Al2Cu (space group No. 139), +2% uniaxial strain along [100]
functional: PET-MAD-S 1.6 (machine-learned potential)
E_strained − E_unstrained: 1.943 meV/atom
uniaxial stress (tension positive): 2.142 GPa